Computed values

When the (11-20) surface of Ca2Zn2S3Se (P3m1) (8.3 Å film) is calculated with HSE06@PBE, the electron affinity χ is 2.55 eV.